Crystal	Space group	Case	Theory	Result
CaCu2O4	I4_1/a	temperature: 300, grain: 50	r2SCAN+U	r²SCAN+U Boltzmann transport lattice thermal conductivity κ_lat along [001] at 300 K 19.91 W/m-K; ratio of polycrystalline (50 nm grains) to single-crystal lattice thermal conductivity at 300 K in r2SCAN+U 47 %
LuRuSi3	Cmmm	-	r2SCAN	total magnetic moment per atom 0.0 μB/atom
holmium oxychloride	P4/nmm	temperature: 300	HSE06	κL,c (300 K, BTE, HSE06) 1.02 W/m-K
Ti5B4C3	R-3m	-	r2SCAN	total magnetic moment per atom 0.0 μB/atom